According to LDA, the (001) surface of Ba5Sb4 (space group Cmce) (4.5 Å film) has an electron affinity (EA) of 1.36 eV.

At the r²SCAN level, IrAl2 (space group P31m) shows a D(E) averaged from about 0.4 eV below to about 0.4 eV above E_F of 0.233 states/eV per atom.

At the r²SCAN level, Pt3Ag5 (space group P4/mmm) shows a unit-cell edge length a of 2.822 angstrom, a lattice constant c of 16.48 angstrom, a density ρ of 14.22 g/cm³, an average nearest-neighbor distance of 2.805 angstrom and a shortest interatomic contact of 2.776 angstrom.

According to r²SCAN, iron at the iridium position (next to 10 Ir and 2 Mn) in MnIr8 (space group I4/mmm) (1 in 24) (remark: doubtful) has a M_tot per cell of 7.676 μ_B.

According to GGA-PBEsol, Nb3Pd2Al3 (space group P-62m) has a D(E) averaged from about 0.4 eV below to about 0.4 eV above E_F of 0.606 states/eV per atom.

At the SevenNet-0 (machine-learned potential) level, BaInAs (space group Pnma) shows a B_0 of 28 GPa.

At the HSE level, Na2MgIrO4 (space group P2/m) shows a D(E) averaged from about 0.4 eV below to about 0.4 eV above E_F of 0.009 states/eV per atom and a maximum local spin moment of 0.575 μ_B.

At the r2SCAN+rVV10 level, neutral antisite ruthenium on the gallium sublattice in RuCoGa2 (space group Fm-3m) (32-atom cell) (remark: doubtful) shows a D(E) averaged from about 0.4 eV below to about 0.4 eV above E_F of 0.338 states/eV per atom, a DOS spin polarization near E_F of 4.72 %, a M_tot per cell of 3.659 μ_B and a maximum local spin moment of 1.712 μ_B.

At the r²SCAN level, sodium at the magnesium position in magnesium oxide (1 in 16) shows a ΔE_sub of 4.93 eV.

At the HSE level, tin at the antimony position (next to 3 Ag) in Ba2AgAuSb2 (space group P-6m2) (1 in 8) shows a D(E) averaged from about 0.4 eV below to about 0.4 eV above E_F of 0.198 states/eV per atom.

At the GGA-PBEsol level, TiFeIrGa (space group F-43m) shows a ΔH_f of -0.66 eV atom⁻¹.

According to r²SCAN, Hf3Pd2Al3 (space group P-62m) has a unit-cell edge length a of 7.121 angstrom, a lattice constant c of 3.326 angstrom, a density ρ of 9.427 g/cm³, an average nearest-neighbor distance of 2.760 angstrom and an average distance between Hf and its 12 nearest neighbours of 2.981 angstrom.

At the HSE level, carbon at the boron position in YFeCo3B (space group P6/mmm) (1 in 6) shows a D(E) averaged from about 0.4 eV below to about 0.4 eV above E_F of 0.259 states/eV per atom, a DOS spin polarization near E_F of -7.62 %, a M_tot per cell of 37.36 μ_B and a maximum local spin moment of 3.076 μ_B.

According to r²SCAN, silver at the platinum position in PtAu2Cu4 (space group I4/mmm) (1 in 4) has a D(E) averaged from about 0.4 eV below to about 0.4 eV above E_F of 0.302 states/eV per atom.

According to r²SCAN, niobium at the copper position (site 1 of 2) in kesterite CZTSe (1 in 10) (remark: doubtful: the moment doesn't fit the electron count, so bands are partly filled on this k-mesh) has a M_tot per cell of 0.951 μ_B and a maximum local spin moment of 0.826 μ_B.

According to r²SCAN, tin at the silicon position (6-fold site) in Fe3Al2Si3 (space group P-1) (1 in 12) has a unit-cell edge length a of 4.608 angstrom, a length of lattice vector b of 6.292 angstrom, a lattice constant c of 7.439 angstrom, a ⟨d_NN⟩ (dopant site, 6-fold coordination) of 2.542 angstrom and a change in average atomic volume of 2.447 %.

According to optB88-vdW, the (100) surface of K2PdS2 (space group Immm) (7.2 Å film) has a valence band maximum below the vacuum level of 3.21 eV.

At the LDA level, bismuth at the tellurium position (site 2 of 3) in a sheet of ordered MoS0.5Te1.5 (1 in 18) (remark: doubtful) shows a workfunction of 5.36 eV.

At the WC level, Fe3PbGe2 (space group P6/mmm) shows a magnetic moment per atom of 0.58 μB/atom.

At the GGA-PBEsol level, the (11-20) surface of RuTlF6 (space group R-3m) (7.7 Å film) shows a valence band maximum below the vacuum level of 7.75 eV.

At the r²SCAN level, IrCo3Si2 (space group Pmc21) (remark: doubtful: it includes the strain energy of another functional's geometry) shows a ΔH_f of -0.38 eV atom⁻¹.

According to r2SCAN+rVV10, V6NiP (space group P3) has a D(E) averaged from about 0.4 eV below to about 0.4 eV above E_F of 1.031 states/eV per atom.

At the PET-MAD-S 1.6 (machine-learned potential) level, Ba2Pt4AsP (space group F222) shows a mixing enthalpy with respect to I41/amd BaPt2P and I41/amd BaPt2As of -6.061 meV per atom.

At the r2SCAN+rVV10 level, the (110) surface of IrNiCu2 (space group P4mm) (7.4 Å film) shows a workfunction of 5.04 eV.